DFT results

rhombohedral AuMgY₄Zn₂ [R-3m, rhombohedral]
functional: DFT-r2SCAN
lattice constant a: 5.125 angstrom
c-axis lattice parameter: 25.13 angstrom

cubic Al₅S₈Zn [F-43m, cubic], Cl_S (next to 3 Al and 1 Zn), site fraction 1/32
functional: DFT-r2SCAN
lattice constant a: 10.04 angstrom
average distance from the impurity site to the 4 nearest atoms: 2.719 angstrom
change in average atomic volume: 0.754 %

Sc2S [P63mc], Se substituting for S, 1 in 8
functional: DFT-r2SCAN
lattice constant a: 3.556 angstrom
c-axis lattice parameter: 11.49 angstrom
average distance from the impurity site to the 6 nearest atoms: 2.651 angstrom
change in average atomic volume: 1.275 %

trigonal C₂Ge₂Si₃Sn [P3m1, trigonal]
functional: DFT-r2SCAN
lattice constant a: 3.606 angstrom
c-axis lattice parameter: 24.07 angstrom

Cd5Hg2Te7 [Cm]
functional: DFT-r2SCAN
lattice constant a: 8.042 angstrom
b-axis lattice constant: 4.643 angstrom
c-axis lattice parameter: 26.62 angstrom

InGaPAs [Pmm2]
functional: DFT-HSE06
lattice constant a: 4.074 angstrom
b-axis lattice constant: 4.085 angstrom
c-axis lattice parameter: 11.65 angstrom
mass density: 4.977 g/cm^3
mean NN distance: 2.484 angstrom
shortest interatomic distance d_min: 2.412 angstrom

tetragonal BiO₂Y₂ [I4/mmm, tetragonal], Mn_Bi, site fraction 1/5
functional: DFT-PBEsol
lattice constant a: 3.849 angstrom
c-axis lattice parameter: 13.27 angstrom
average distance from the impurity site to the 20 nearest atoms: 3.638 angstrom
change in average atomic volume: 0.164 %

double perovskite GeLa₂MgO₆, Na_La, site fraction 1/8
functional: DFT-PBEsol
lattice constant a: 5.509 angstrom
c-axis lattice parameter: 13.22 angstrom
average distance from the impurity site to the 3 nearest atoms: 2.485 angstrom
change in average atomic volume: -0.296 %